crystal  case  theory  net adsorbate charge (Bader partitioning of the electron density) [e]  adsorption-induced work function change [eV]  highest harmonic wavenumber of the adsorbate [cm^-1]
CH2* on dmbd-precovered Ru(0001) (1.3 dmbd/nm²)  1.59 nm² cell, dmbd: 2,3-dimethylbutadiene  rev-vdW-DF2  -0.48  -0.05  2945